First-principles data

At the GGA-PBEsol level, a sheet of ZnGeBr₅Cl (remark: doubtful) shows an ionization potential of 7.0 eV.
According to GGA-PBEsol, a sheet of BiVBr6 (+2% uniaxial strain along a shortest lattice vector) has an ionization potential of 5.5 eV.
According to HSE, a sheet of SnO₂ (+2% uniaxial strain in its plane, at right angles to a shortest lattice vector, other dimensions held) has an ionization potential of 9.5 eV.
According to LDA, a sheet of Sb₂Te₃ (-1.6% uniaxial strain along a shortest lattice vector) has an ionization potential of 5.1 eV.